Calculated properties

formula  symmetry  functional  maximum magnetic moment on an individual atom [Bohr magnetons]  magnetisation μ_0M [T]  Fermi-level spin polarization magnitude [%]
Ca5VP4  C2/m  DFT-r2SCAN  1.33  0.00  0.00